Relaxed structures from a DFT study of interstitial F at the coincidence interface of Al-terminated θ-CuAl2(001) with Ti(0001)

They can include metastable forms and reference structures, such as a clean host or a free molecule. Learned potentials proposed many of the starting structures, and made any amorphous part.

A periodic cell (Al60Cu30FTi60), relaxed in r2SCAN with the first 33 atoms held:
151
Lattice="6.0007 6.0007 0 -12.0015 6.0007 0 -1.7239 -0.3663 21.6312" pbc="T T T"
Cu -4.832 5.656 0.276
Al -7.832 8.625 0.277
Al -4.163 10.399 0.41
Al -1.536 2.36 0.466
Ti 0.922 6.165 18.392
Ti -7.492 8.605 18.368
Ti -3.84 4.972 18.502
Ti -0.301 1.353 18.566
Ti -6.139 2.636 18.611
Ti 3.599 5.186 18.623
Ti -8.747 3.722 18.656
Ti -0.957 4.064 18.813
Ti -9.323 6.45 18.86
Ti -4.796 7.582 18.874
Ti 1.766 3.114 19.14
Ti -6.548 5.341 19.232
Ti -2.065 6.854 19.246
Ti -3.009 1.9 19.301
Ti -5.499 10.45 19.293
Cu -2.578 4.207 20.701
Cu 0.561 7.338 20.675
Cu -8.02 9.751 20.707
Al -4.906 3.702 20.839
Cu -11.01 6.674 20.825
Al 1.985 5.353 20.946
Al -6.831 7.6 20.859
Al -1.377 0.163 21.082
Al -0.518 2.738 21.098
Al -9.131 5.097 21.092
Al -7.426 2.849 21.201
Al -4.099 6.186 21.247
Cu -3.94 8.69 21.194
Al -0.828 5.589 21.53
Cu -3.812 7.765 1.3
Cu -6.865 10.818 1.314
Cu -0.964 4.78 1.381
Cu -10.006 7.741 1.38
Cu 2.101 7.654 1.385
Cu -6.724 4.486 1.472
Al -7.871 6.645 2.365
Al -5.956 8.639 2.43
Al 0.075 2.725 2.628
Al -2.952 3.718 2.587
Al 3.059 3.769 2.593
Al 1.109 5.673 2.639
Al -1.922 6.745 2.569
Al 4.153 6.722 2.644
Al -2.826 9.69 2.588
Al -10.809 5.649 2.67
Al -4.858 5.687 2.716
Al 0.078 8.554 2.671
Cu -3.946 7.75 3.746
Cu -6.858 10.662 3.741
Cu -6.908 4.712 3.824
Cu -0.935 4.73 3.762
Cu -9.862 7.686 3.753
Cu 2.115 7.695 3.787
Al 0.04 0.743 4.933
Al -1.837 2.654 4.92
Al 1.15 3.78 4.912
Al 3.082 5.628 4.933
Al -3 5.668 4.926
Al -1.85 8.611 4.938
Al -4.85 3.731 4.987
Al -8.924 5.673 4.978
Al -5.986 6.777 4.993
Al 0.06 6.754 4.973
Al -7.863 8.664 4.963
Al -4.878 9.728 4.978
Cu -0.962 4.71 6.143
Cu -3.863 1.673 6.182
Cu -6.879 4.684 6.207
Cu -9.935 7.699 6.15
Cu -3.945 7.689 6.167
Cu -6.871 10.679 6.198
Al -1.908 6.769 7.244
Al -2.898 9.679 7.156
Al 0.212 2.883 7.294
Al -3.066 3.783 7.309
Al -10.803 5.603 7.266
Al 1.14 5.602 7.29
Al -7.847 6.766 7.345
Al -5.922 2.632 7.355
Al 3.115 3.679 7.359
Al -4.973 5.742 7.384
Al 3.916 6.401 7.425
Al -5.922 8.68 7.512
F -0.887 1.613 7.895
Cu -3.849 1.625 8.593
Cu -1.079 4.812 8.565
Cu -9.94 7.735 8.601
Cu -7 4.617 8.688
Cu -3.887 7.749 8.678
Cu -6.845 10.645 8.763
Al -1.486 8.059 9.622
Al -3.461 5.55 9.654
Al -3.422 9.895 9.701
Al 0.567 3.523 9.842
Al 2.957 5.288 9.758
Al 0.507 6.329 9.818
Al -5.92 6.784 9.839
Al -8.011 8.75 9.832
Al -2.244 3.083 9.874
Al -5.09 3.264 9.94
Al -11.136 5.988 9.874
Al -8.532 6.235 9.993
Ti -5.735 9.411 11.175
Ti -1.502 5.473 11.435
Ti -3.512 1.357 11.496
Ti -7.068 4.418 11.507
Ti -10.263 7.93 11.623
Ti -3.224 8.068 11.634
Ti -0.983 0.03 11.696
Ti 1.276 4.892 11.987
Ti -3.61 3.941 12.075
Ti -9.729 4.999 12.146
Ti -7.311 7.348 12.083
Ti -0.152 7.599 12.144
Ti -0.994 2.669 12.27
Ti -4.862 6.076 12.372
Ti -8.296 9.781 12.419
Ti -5.646 3.409 14.031
Ti -2.163 7.002 13.994
Ti -4.641 8.188 14.02
Ti -5.796 10.634 13.951
Ti 1.55 3.389 14.15
Ti -0.95 4.576 14.072
Ti 3.811 5.822 14.115
Ti -9.304 6.923 14.088
Ti -3.198 2.257 14.161
Ti -8.396 3.59 14.24
Ti -6.871 5.741 14.185
Ti 1.149 6.108 14.397
Ti 0.047 1.242 14.481
Ti -3.576 4.885 14.691
Ti -7.195 8.389 14.675
Ti -0.308 7.565 16.035
Ti -9.866 5.086 16.17
Ti -8.681 9.961 16.188
Ti -1.448 2.76 16.318
Ti -5.085 6.39 16.325
Ti -3.035 0.629 16.553
Ti -6.67 4.168 16.573
Ti 0.725 4.247 16.633
Ti -10.195 7.734 16.642
Ti -5.38 9.031 16.634
Ti -4.164 3.022 16.699
Ti -12.507 5.435 16.656
Ti -1.746 5.433 16.657
Ti -7.715 6.571 16.689
Ti -2.917 7.897 16.687

A periodic cell (Al60Cu30FTi60), relaxed in r2SCAN with the first 33 atoms held:
151
Lattice="6.0007 6.0007 0 -12.0015 6.0007 0 -1.7239 -0.3663 21.6312" pbc="T T T"
Cu -4.832 5.656 0.276
Al -7.832 8.625 0.277
Al -4.163 10.399 0.41
Al -1.536 2.36 0.466
Ti 0.922 6.165 18.392
Ti -7.492 8.605 18.368
Ti -3.84 4.972 18.502
Ti -0.301 1.353 18.566
Ti -6.139 2.636 18.611
Ti 3.599 5.186 18.623
Ti -8.747 3.722 18.656
Ti -0.957 4.064 18.813
Ti -9.323 6.45 18.86
Ti -4.796 7.582 18.874
Ti 1.766 3.114 19.14
Ti -6.548 5.341 19.232
Ti -2.065 6.854 19.246
Ti -3.009 1.9 19.301
Ti -5.499 10.45 19.293
Cu -2.578 4.207 20.701
Cu 0.561 7.338 20.675
Cu -8.02 9.751 20.707
Al -4.906 3.702 20.839
Cu -11.01 6.674 20.825
Al 1.985 5.353 20.946
Al -6.831 7.6 20.859
Al -1.377 0.163 21.082
Al -0.518 2.738 21.098
Al -9.131 5.097 21.092
Al -7.426 2.849 21.201
Al -4.099 6.186 21.247
Cu -3.94 8.69 21.194
Al -0.828 5.589 21.53
Cu -3.807 7.835 1.274
Cu -6.852 10.898 1.294
Cu -0.968 4.838 1.383
Cu -9.992 7.821 1.416
Cu 2.037 7.806 1.383
Cu -6.703 4.546 1.485
Al -7.879 6.704 2.362
Al -5.967 8.733 2.418
Al -1.928 6.827 2.542
Al -1.89 0.799 2.624
Al -2.981 3.847 2.572
Al 3.054 3.874 2.57
Al -10.791 5.754 2.65
Al 1.108 5.772 2.642
Al -2.807 9.796 2.576
Al 0.057 2.789 2.659
Al -4.885 5.817 2.712
Al 0.048 8.655 2.736
Cu -3.941 7.88 3.693
Cu -6.864 10.796 3.71
Cu -3.883 1.821 3.792
Cu -0.932 4.822 3.763
Cu -9.874 7.806 3.818
Cu -6.91 4.851 3.859
Al 3.046 5.742 4.935
Al -3.012 5.791 4.875
Al -6.018 6.93 4.949
Al 0.053 6.881 4.95
Al -7.866 8.814 4.948
Al -1.833 8.791 4.929
Al -4.849 9.921 4.875
Al 0.07 0.877 4.978
Al -1.844 2.782 4.952
Al -4.887 3.879 5.026
Al 1.136 3.89 4.978
Al -8.879 5.866 5.055
Cu -0.944 4.882 6.148
Cu -3.958 7.867 6.068
Cu -6.88 10.845 6.129
Cu -3.916 1.832 6.175
Cu -6.914 4.851 6.331
Cu -9.886 7.843 6.257
Al -3.119 9.983 7.011
Al -1.855 7.051 7.054
Al -1.826 0.878 7.191
Al -3.01 3.947 7.248
Al -4.9 5.905 7.238
Al 0.011 2.857 7.287
Al 3.121 3.82 7.321
Al 1.186 5.732 7.27
Al -6.033 8.781 7.27
Al -5.854 2.872 7.49
Al -10.962 5.925 7.496
Al -8.051 6.617 7.888
Cu -1.132 5.197 8.547
Cu -3.786 8.103 8.494
Cu -3.72 1.757 8.554
Cu -6.938 10.908 8.595
Cu -10.036 7.955 8.757
Cu -6.461 4.885 9.093
Al -3.546 5.668 9.537
Al -0.487 1.231 9.582
Al -8.795 4.192 9.615
Al -5.777 7.211 9.6
Al -1.476 7.829 9.564
Al 2.929 5.206 9.689
Al -2.253 3.301 9.804
Al 0.419 3.79 9.779
Al 0.684 6.445 9.846
Al -7.91 8.86 9.856
Al -5.27 9.799 9.929
Al -5.012 3.162 10.161
Ti -7.928 6.387 10.991
Ti -1.492 5.588 11.314
Ti -3.478 7.859 11.336
Ti -3.18 1.238 11.426
Ti -10.374 8.182 11.468
Ti -6.829 11.493 11.605
Ti -7.282 3.743 11.75
Ti -5.254 5.795 11.838
F -9.754 6.359 11.884
Ti 1.32 4.968 11.992
Ti -0.936 2.5 12.077
Ti -6.223 8.34 12.055
Ti -3.423 3.941 12.186
Ti -9.874 4.379 12.204
Ti 0.16 7.475 12.289
Ti -8.455 9.578 12.526
Ti -6.94 5.727 13.929
Ti -9.44 6.797 13.948
Ti -2.071 6.987 13.901
Ti -0.988 4.537 13.97
Ti 3.779 5.736 14.021
Ti -3.165 2.26 14.134
Ti 1.445 3.264 14.139
Ti -5.644 3.413 14.09
Ti -4.593 7.92 14.099
Ti -5.839 10.414 14.103
Ti -8.414 3.534 14.411
Ti -0.066 1.117 14.482
Ti 1.184 6.021 14.518
Ti -3.638 4.947 14.687
Ti -7.26 8.277 14.665
Ti -0.317 7.549 16.067
Ti -9.916 5.058 16.201
Ti -8.705 9.936 16.156
Ti -1.446 2.739 16.325
Ti -5.155 6.305 16.422
Ti -3.012 0.615 16.534
Ti -6.68 4.144 16.557
Ti 0.717 4.192 16.648
Ti -1.752 5.393 16.614
Ti -7.77 6.53 16.623
Ti -10.222 7.69 16.595
Ti -4.154 3.012 16.705
Ti -12.525 5.378 16.693
Ti -2.941 7.823 16.677
Ti -5.4 8.969 16.653

A slab (Al60Cu30FTi60, net moment 6.6 μB), relaxed in r2SCAN with the first 33 atoms held:
151
Lattice="6.0007 6.0007 0 -12.0015 6.0007 0 0 0 32.61" pbc="T T F"
Ti -7.492 8.605 13.248
Ti 0.922 6.165 13.272
Ti -0.301 1.353 13.446
Ti -3.84 4.972 13.382
Ti 3.599 5.186 13.503
Ti -0.138 8.637 13.491
Ti -2.746 9.723 13.536
Ti -0.957 4.064 13.693
Ti -9.323 6.45 13.74
Ti -4.796 7.582 13.754
Ti 1.766 3.114 14.02
Ti -6.548 5.341 14.112
Ti -2.065 6.854 14.126
Ti -3.009 1.9 14.181
Ti -5.499 10.45 14.173
Cu -2.578 4.207 15.581
Cu 0.561 7.338 15.555
Cu -8.02 9.751 15.587
Al -4.906 3.702 15.719
Cu -11.01 6.674 15.705
Al -6.831 7.6 15.739
Al 1.985 5.353 15.826
Al -0.518 2.738 15.978
Al -9.131 5.097 15.972
Al 4.624 6.164 15.962
Al -4.099 6.186 16.127
Cu -3.94 8.69 16.074
Al -1.425 8.85 16.081
Al -0.828 5.589 16.41
Cu -6.556 5.29 16.787
Al -9.556 8.259 16.788
Al -5.887 10.033 16.922
Al -3.26 1.994 16.977
F 1.312 7.868 5.543
Ti -2.221 5.463 6.644
Ti 2.508 6.565 6.59
Ti 1.325 1.725 6.691
Ti -4.095 3.46 6.692
Ti -7.129 4.333 6.709
Ti 0.553 4.597 6.676
Ti 5.36 5.875 6.67
Ti -7.766 7.098 6.736
Ti -5.881 9.053 6.711
Ti -2.962 8.294 6.755
Ti -9.735 4.93 7.028
Ti -0.2 7.388 6.969
Ti -1.316 2.496 7.057
Ti 3.432 3.712 7.094
Ti -4.955 6.139 7.115
Ti -3.271 2.171 8.941
Ti -5.818 3.268 8.862
Ti 1.51 3.347 8.928
Ti -1.068 4.422 8.926
Ti 3.803 5.652 8.892
Ti -6.857 5.792 9.004
Ti -9.401 6.831 8.951
Ti -2.1 6.971 8.98
Ti -4.607 8.072 8.96
Ti -5.639 10.625 8.958
Ti 1.109 6.034 9.063
Ti -7.253 8.457 9.249
Ti -2.501 9.667 9.235
Ti -0.092 1.264 9.27
Ti -3.702 4.845 9.276
Ti -0.275 7.463 10.98
Ti 3.279 3.893 11.053
Ti -1.526 2.68 11.249
Ti -5.084 6.317 11.209
Ti -9.891 5.067 11.257
Ti -6.729 4.154 11.438
Ti 0.658 4.234 11.446
Ti 2.874 6.577 11.355
Ti 1.723 1.724 11.485
Ti -4.197 3.045 11.502
Ti -1.852 5.362 11.459
Ti 5.436 5.448 11.502
Ti -7.736 6.641 11.484
Ti -5.459 8.984 11.474
Ti -2.931 7.873 11.59
Cu 3.397 4.487 17.821
Cu -5.543 7.426 17.824
Cu 0.266 1.408 17.89
Cu -2.715 4.455 17.905
Cu 0.332 7.377 17.901
Cu -2.448 10.141 17.983
Al -9.605 6.313 18.861
Al -7.692 8.318 18.951
Al -1.661 2.409 19.135
Al -4.707 3.425 19.104
Al 1.291 3.476 19.062
Al -3.662 6.418 19.105
Al 2.391 6.407 19.146
Al -4.552 9.36 19.105
Al -6.598 5.392 19.227
Al -0.645 5.374 19.163
Al -1.685 8.232 19.221
Al -6.548 11.337 19.163
Cu 3.378 4.375 20.234
Cu 0.384 1.389 20.256
Cu -8.647 4.409 20.324
Cu -2.674 4.399 20.296
Cu -5.668 7.443 20.278
Cu 0.376 7.394 20.309
Al -9.617 8.376 21.445
Al -3.599 2.358 21.491
Al -6.6 3.446 21.512
Al -0.606 3.46 21.48
Al 1.302 5.346 21.485
Al -10.675 5.37 21.466
Al -4.714 5.376 21.483
Al -1.692 6.448 21.504
Al 4.311 6.445 21.463
Al -7.715 6.472 21.502
Al -3.604 8.348 21.523
Al -6.612 9.448 21.462
Cu 0.347 1.404 22.657
Cu -8.653 4.406 22.708
Cu -2.663 4.415 22.687
Cu 3.351 4.413 22.659
Cu -5.659 7.416 22.694
Cu 0.355 7.404 22.711
Al -1.71 2.351 23.832
Al 1.305 3.451 23.832
Al -7.713 8.369 23.85
Al -6.6 11.353 23.832
Al -4.712 3.466 23.863
Al -6.604 5.37 23.868
Al -0.597 5.351 23.86
Al -9.604 6.466 23.851
Al -3.6 6.474 23.857
Al 2.403 6.452 23.853
Al -1.697 8.359 23.883
Al -4.709 9.467 23.868
Cu 0.348 1.405 25.114
Cu -2.656 4.409 25.133
Cu 3.345 4.41 25.131
Cu -8.657 4.411 25.166
Cu -5.662 7.423 25.155
Cu 0.354 7.406 25.167
Al -3.547 2.316 26.078
Al -6.552 3.514 26.1
Al -0.584 3.471 26.078
Al 1.256 5.298 26.08
Al -4.722 5.353 26.1
Al -7.755 6.513 26.092
Al -1.732 6.476 26.104
Al 4.284 6.479 26.08
Al -9.597 8.347 26.1
Al -3.568 8.315 26.099
Al -6.582 9.511 26.092
Al -4.741 11.338 26.091

A slab (Al60Cu30FTi60, net moment 2 μB), relaxed in r2SCAN with the first 33 atoms held:
151
Lattice="6.0007 6.0007 0 -12.0015 6.0007 0 0 0 32.61" pbc="T T F"
Ti -7.492 8.605 13.248
Ti 0.922 6.165 13.272
Ti -0.301 1.353 13.446
Ti -3.84 4.972 13.382
Ti 3.599 5.186 13.503
Ti -0.138 8.637 13.491
Ti -2.746 9.723 13.536
Ti -0.957 4.064 13.693
Ti -9.323 6.45 13.74
Ti -4.796 7.582 13.754
Ti 1.766 3.114 14.02
Ti -6.548 5.341 14.112
Ti -2.065 6.854 14.126
Ti -3.009 1.9 14.181
Ti -5.499 10.45 14.173
Cu -2.578 4.207 15.581
Cu 0.561 7.338 15.555
Cu -8.02 9.751 15.587
Al -4.906 3.702 15.719
Cu -11.01 6.674 15.705
Al -6.831 7.6 15.739
Al 1.985 5.353 15.826
Al -0.518 2.738 15.978
Al -9.131 5.097 15.972
Al 4.624 6.164 15.962
Al -4.099 6.186 16.127
Cu -3.94 8.69 16.074
Al -1.425 8.85 16.081
Al -0.828 5.589 16.41
Cu -6.556 5.29 16.787
Al -9.556 8.259 16.788
Al -5.887 10.033 16.922
Al -3.26 1.994 16.977
F -10.928 6.114 5.538
Ti 1.34 1.829 6.645
Ti -2.294 5.481 6.648
Ti 5.356 5.845 6.629
Ti -4.106 3.523 6.739
Ti -7.099 4.223 6.67
Ti 0.599 4.671 6.681
Ti 2.533 6.655 6.666
Ti -3.045 8.309 6.708
Ti -7.731 7.103 6.759
Ti -5.923 8.91 6.765
Ti -9.774 4.972 6.936
Ti -1.339 2.51 7.074
Ti 3.467 3.703 7.071
Ti -4.935 6.145 7.104
Ti -0.166 7.346 7.087
Ti -5.801 3.292 8.91
Ti 1.511 3.359 8.919
Ti -1.043 4.458 8.91
Ti 3.795 5.655 8.883
Ti -9.412 6.838 8.912
Ti -5.658 10.591 8.919
Ti -3.273 2.199 8.985
Ti -6.847 5.786 8.97
Ti -2.106 7.001 8.966
Ti -4.606 8.052 8.996
Ti -0.079 1.235 9.219
Ti 1.123 6.031 9.161
Ti -2.505 9.693 9.174
Ti -3.686 4.863 9.323
Ti -7.262 8.441 9.302
Ti -0.289 7.482 10.991
Ti 3.273 3.899 11.066
Ti -1.502 2.694 11.204
Ti -9.898 5.061 11.238
Ti -5.103 6.309 11.242
Ti -6.739 4.156 11.437
Ti 2.906 6.588 11.378
Ti -4.188 3.036 11.53
Ti 0.666 4.223 11.459
Ti -1.834 5.37 11.463
Ti 5.443 5.446 11.494
Ti -7.749 6.628 11.474
Ti -10.276 7.714 11.471
Ti -5.462 8.986 11.48
Ti -2.941 7.88 11.579
Cu 3.398 4.488 17.821
Cu -5.543 7.425 17.824
Cu 0.266 1.408 17.89
Cu -2.715 4.456 17.905
Cu 0.332 7.377 17.902
Cu -2.448 10.141 17.983
Al -9.604 6.313 18.861
Al -7.691 8.318 18.95
Al -1.661 2.41 19.135
Al -4.707 3.425 19.105
Al 1.291 3.476 19.062
Al -3.661 6.418 19.105
Al 2.391 6.408 19.147
Al -4.551 9.359 19.105
Al -6.598 5.391 19.228
Al -0.645 5.374 19.163
Al -1.684 8.232 19.221
Al -6.547 11.336 19.164
Cu 3.378 4.375 20.234
Cu 0.384 1.389 20.256
Cu -8.647 4.409 20.325
Cu -2.673 4.399 20.297
Cu -5.668 7.442 20.277
Cu 0.377 7.394 20.309
Al -9.617 8.376 21.445
Al -3.599 2.358 21.491
Al -6.6 3.446 21.512
Al -0.606 3.459 21.48
Al 1.302 5.346 21.486
Al -10.675 5.37 21.466
Al -4.714 5.376 21.483
Al -1.692 6.448 21.505
Al 4.312 6.445 21.463
Al -7.715 6.472 21.502
Al -3.604 8.348 21.523
Al -6.612 9.448 21.462
Cu 0.347 1.404 22.658
Cu -8.653 4.406 22.709
Cu -2.663 4.415 22.688
Cu 3.351 4.413 22.66
Cu -5.659 7.416 22.694
Cu 0.355 7.404 22.711
Al -1.71 2.351 23.833
Al 1.306 3.451 23.832
Al -7.712 8.369 23.849
Al -6.6 11.353 23.832
Al -4.712 3.466 23.863
Al -6.603 5.37 23.869
Al -0.597 5.351 23.86
Al -9.604 6.467 23.851
Al -3.6 6.474 23.857
Al 2.404 6.452 23.854
Al -1.697 8.359 23.884
Al -4.709 9.467 23.868
Cu 0.348 1.405 25.114
Cu -2.655 4.409 25.134
Cu 3.345 4.41 25.131
Cu -8.656 4.411 25.167
Cu -5.662 7.423 25.155
Cu 0.354 7.406 25.168
Al -3.547 2.316 26.079
Al -6.551 3.514 26.101
Al -0.583 3.47 26.078
Al 1.257 5.298 26.081
Al -4.721 5.353 26.1
Al -7.755 6.513 26.092
Al -1.733 6.477 26.104
Al 4.284 6.479 26.08
Al -9.598 8.347 26.1
Al -3.569 8.316 26.1
Al -6.582 9.51 26.092
Al -4.741 11.337 26.091

A slab (Al60Cu30FTi60, net moment 6.4 μB), relaxed in r2SCAN with the first 33 atoms held:
151
Lattice="6.0007 6.0007 0 -12.0015 6.0007 0 0 0 32.61" pbc="T T F"
Ti -7.492 8.605 13.248
Ti 0.922 6.165 13.272
Ti -0.301 1.353 13.446
Ti -3.84 4.972 13.382
Ti 3.599 5.186 13.503
Ti -0.138 8.637 13.491
Ti -2.746 9.723 13.536
Ti -0.957 4.064 13.693
Ti -9.323 6.45 13.74
Ti -4.796 7.582 13.754
Ti 1.766 3.114 14.02
Ti -6.548 5.341 14.112
Ti -2.065 6.854 14.126
Ti -3.009 1.9 14.181
Ti -5.499 10.45 14.173
Cu -2.578 4.207 15.581
Cu 0.561 7.338 15.555
Cu -8.02 9.751 15.587
Al -4.906 3.702 15.719
Cu -11.01 6.674 15.705
Al -6.831 7.6 15.739
Al 1.985 5.353 15.826
Al -0.518 2.738 15.978
Al -9.131 5.097 15.972
Al 4.624 6.164 15.962
Al -4.099 6.186 16.127
Cu -3.94 8.69 16.074
Al -1.425 8.85 16.081
Al -0.828 5.589 16.41
Cu -6.556 5.29 16.787
Al -9.556 8.259 16.788
Al -5.887 10.033 16.922
Al -3.26 1.994 16.977
Ti -2.15 5.581 6.499
Ti -7.035 4.196 6.624
Ti 2.477 6.781 6.648
Ti 1.299 1.802 6.702
Ti 0.708 4.71 6.694
Ti 5.412 5.878 6.683
Ti -7.882 7.082 6.691
Ti -3.024 8.299 6.704
Ti -5.912 8.977 6.737
Ti -3.988 3.597 6.79
Ti -1.341 2.507 7.038
Ti -9.729 4.929 7.021
Ti 3.45 3.722 7.109
Ti -0.162 7.314 7.094
Ti -4.891 6.174 7.16
Ti -5.762 3.296 8.896
Ti -1.035 4.471 8.864
Ti 3.782 5.668 8.858
Ti -6.857 5.791 8.934
Ti -9.432 6.827 8.95
Ti -3.253 2.195 9.022
Ti 1.503 3.342 8.954
Ti -2.108 6.993 8.964
Ti -4.588 8.093 8.998
Ti -5.669 10.605 8.95
Ti 1.14 6.02 9.185
Ti -2.456 9.676 9.19
Ti -0.115 1.259 9.264
Ti -3.656 4.854 9.349
Ti -7.256 8.429 9.251
Ti 3.293 3.899 11.038
Ti -0.283 7.498 10.979
Ti -1.501 2.716 11.233
Ti -9.887 5.05 11.231
Ti -5.096 6.323 11.202
Ti -6.716 4.166 11.437
Ti 2.922 6.587 11.381
Ti 0.681 4.221 11.47
Ti -1.818 5.381 11.461
Ti -7.74 6.628 11.468
Ti -10.269 7.713 11.486
Ti -5.463 8.985 11.487
Ti -6.549 11.444 11.509
Ti -4.185 3.032 11.552
Ti -2.935 7.879 11.586
Cu 3.398 4.485 17.817
Cu -5.537 7.424 17.826
Cu 0.267 1.408 17.886
Cu -2.71 4.45 17.909
Cu 0.333 7.373 17.905
Cu -2.448 10.141 17.987
Al -9.597 6.31 18.864
Al -7.686 8.309 18.95
Al -1.663 2.402 19.137
Al -4.702 3.417 19.111
Al 1.289 3.475 19.054
Al -3.655 6.413 19.11
Al 2.393 6.408 19.146
Al -4.55 9.358 19.109
Al -6.593 5.386 19.229
Al -0.647 5.374 19.165
Al -1.681 8.232 19.229
Al -6.546 11.336 19.154
Cu 0.389 1.383 20.243
Cu 3.383 4.369 20.222
Cu -8.638 4.398 20.337
Cu -2.668 4.397 20.307
Cu -5.657 7.433 20.287
Cu 0.377 7.389 20.321
Al 4.31 6.446 21.441
Al -9.602 8.358 21.417
Al -3.604 2.361 21.501
Al -6.584 3.445 21.522
Al -0.6 3.453 21.471
Al 1.305 5.34 21.478
Al -10.667 5.359 21.456
Al -4.713 5.361 21.49
Al -1.683 6.438 21.516
Al -7.695 6.453 21.513
Al -3.602 8.346 21.528
Al -6.602 9.438 21.451
Cu 0.356 1.394 22.632
Cu 3.359 4.405 22.632
Cu -8.642 4.404 22.731
Cu -2.654 4.396 22.707
Cu -5.657 7.407 22.713
Cu 0.369 7.396 22.734
Al -1.692 2.33 23.818
Al 1.313 3.441 23.793
Al 2.424 6.436 23.838
Al -9.602 6.466 23.834
Al -3.582 6.471 23.803
Al -1.704 8.333 23.836
Al -7.713 8.366 23.831
Al -6.587 11.338 23.791
Al -4.7 3.459 23.91
Al -0.583 5.336 23.873
Al -6.587 5.358 23.914
Al -4.702 9.457 23.881
Cu 0.357 1.392 25.07
Cu 3.355 4.398 25.083
Cu -8.639 4.421 25.206
Cu -2.645 4.373 25.168
Cu -5.675 7.407 25.189
Cu 0.386 7.401 25.206
Al -3.419 2.186 26.038
Al -7.866 6.624 26.048
Al 2.304 2.443 26.138
Al -6.625 3.414 26.071
Al -0.548 3.439 26.067
Al 1.29 5.274 26.069
Al -4.574 5.473 26.104
Al 4.399 6.36 26.116
Al -1.724 6.47 26.097
Al -3.557 8.303 26.092
Al -6.594 9.515 26.077
Al -4.75 11.344 26.076
F -5.604 4.436 27.234

A slab (Al60Cu30FTi60, net moment 10.1 μB), relaxed in r2SCAN with the first 33 atoms held:
151
Lattice="6.0007 6.0007 0 -12.0015 6.0007 0 0 0 32.61" pbc="T T F"
Ti -7.492 8.605 13.248
Ti 0.922 6.165 13.272
Ti -0.301 1.353 13.446
Ti -3.84 4.972 13.382
Ti 3.599 5.186 13.503
Ti -0.138 8.637 13.491
Ti -2.746 9.723 13.536
Ti -0.957 4.064 13.693
Ti -9.323 6.45 13.74
Ti -4.796 7.582 13.754
Ti 1.766 3.114 14.02
Ti -6.548 5.341 14.112
Ti -2.065 6.854 14.126
Ti -3.009 1.9 14.181
Ti -5.499 10.45 14.173
Cu -2.578 4.207 15.581
Cu 0.561 7.338 15.555
Cu -8.02 9.751 15.587
Al -4.906 3.702 15.719
Cu -11.01 6.674 15.705
Al -6.831 7.6 15.739
Al 1.985 5.353 15.826
Al -0.518 2.738 15.978
Al -9.131 5.097 15.972
Al 4.624 6.164 15.962
Al -4.099 6.186 16.127
Cu -3.94 8.69 16.074
Al -1.425 8.85 16.081
Al -0.828 5.589 16.41
Cu -6.556 5.29 16.787
Al -9.556 8.259 16.788
Al -5.887 10.033 16.922
Al -3.26 1.994 16.977
F -9.469 6.569 5.378
Ti -7.861 7.026 6.548
Ti 1.337 1.728 6.596
Ti -4.162 3.5 6.742
Ti -7.058 4.187 6.712
Ti 0.599 4.636 6.687
Ti -2.274 5.458 6.686
Ti 2.489 6.618 6.662
Ti -3.039 8.295 6.679
Ti -5.889 8.964 6.725
Ti 5.349 5.873 6.755
Ti -9.716 4.983 6.892
Ti -1.332 2.527 6.988
Ti -0.155 7.332 7.03
Ti -4.939 6.156 7.117
Ti 3.415 3.688 7.153
Ti -3.246 2.197 8.946
Ti -5.805 3.271 8.928
Ti 1.492 3.333 8.936
Ti -1.051 4.434 8.908
Ti 3.795 5.653 8.925
Ti -6.869 5.813 8.935
Ti -9.424 6.822 8.919
Ti -2.083 7.015 8.944
Ti -5.617 10.607 8.936
Ti -4.597 8.053 8.988
Ti 1.121 6.017 9.146
Ti -0.12 1.278 9.248
Ti -7.252 8.443 9.229
Ti -2.524 9.706 9.179
Ti -3.692 4.87 9.297
Ti 3.278 3.886 11.039
Ti -0.291 7.47 11.001
Ti -5.11 6.311 11.215
Ti -1.52 2.692 11.26
Ti -9.9 5.052 11.274
Ti -6.747 4.16 11.438
Ti 2.893 6.585 11.372
Ti 1.711 1.712 11.476
Ti -4.198 3.048 11.513
Ti 0.664 4.226 11.457
Ti -1.849 5.372 11.462
Ti 5.438 5.45 11.5
Ti -7.754 6.641 11.451
Ti -5.475 8.983 11.473
Ti -2.946 7.882 11.571
Cu 3.398 4.487 17.821
Cu -5.543 7.425 17.824
Cu 0.266 1.408 17.89
Cu -2.716 4.455 17.905
Cu 0.332 7.377 17.901
Cu -2.448 10.141 17.983
Al -9.604 6.312 18.86
Al -7.692 8.318 18.951
Al -1.661 2.409 19.135
Al -4.707 3.425 19.105
Al 1.291 3.476 19.062
Al -3.661 6.419 19.105
Al 2.391 6.408 19.147
Al -4.552 9.359 19.105
Al -6.598 5.391 19.227
Al -0.645 5.373 19.163
Al -1.684 8.232 19.221
Al -6.548 11.336 19.164
Cu 3.378 4.375 20.234
Cu 0.384 1.389 20.256
Cu -8.647 4.409 20.324
Cu -2.673 4.399 20.296
Cu -5.668 7.442 20.277
Cu 0.377 7.394 20.309
Al -9.617 8.375 21.445
Al -3.599 2.358 21.491
Al -6.6 3.445 21.512
Al -0.606 3.459 21.48
Al 1.302 5.345 21.485
Al -10.675 5.37 21.466
Al -4.714 5.375 21.483
Al -1.692 6.447 21.504
Al 4.311 6.445 21.463
Al -7.715 6.472 21.501
Al -3.604 8.347 21.523
Al -6.612 9.448 21.462
Cu 0.347 1.404 22.658
Cu -8.653 4.405 22.708
Cu -2.663 4.415 22.687
Cu 3.351 4.413 22.66
Cu -5.659 7.416 22.694
Cu 0.355 7.404 22.711
Al -1.71 2.351 23.832
Al 1.305 3.451 23.832
Al -7.713 8.369 23.85
Al -6.6 11.353 23.832
Al -4.712 3.466 23.863
Al -6.604 5.37 23.868
Al -0.597 5.351 23.86
Al -9.604 6.466 23.851
Al -3.6 6.474 23.857
Al 2.403 6.452 23.854
Al -1.697 8.359 23.884
Al -4.709 9.466 23.868
Cu 0.348 1.405 25.114
Cu -2.656 4.409 25.133
Cu 3.345 4.41 25.131
Cu -8.657 4.411 25.166
Cu -5.662 7.423 25.155
Cu 0.354 7.406 25.168
Al -3.547 2.316 26.078
Al -6.551 3.514 26.1
Al -0.584 3.47 26.078
Al 1.256 5.297 26.08
Al -4.722 5.353 26.1
Al -7.754 6.513 26.092
Al -1.733 6.477 26.104
Al 4.283 6.48 26.08
Al -9.598 8.346 26.1
Al -3.569 8.315 26.1
Al -6.582 9.51 26.092
Al -4.741 11.337 26.091
